Task: estimate the DFT-r2SCAN result for Ca3Mn2P4 [C2/m].
Answer: largest site-resolved magnetic moment 3.70 μ_B, saturation magnetic polarisation Js 0.00 T and energy of the lowest non-ferromagnetic order relative to the ferromagnetic state -305 meV per magnetic atom

Q: What does DFT-r2SCAN give for Na5Cd12In12 [I-43m]?
A: The localised surface plasmon Q factor (−ε1/ε2) for 250 nm light is 3.13 and the spectral reflectance at 250 nm is 80 %.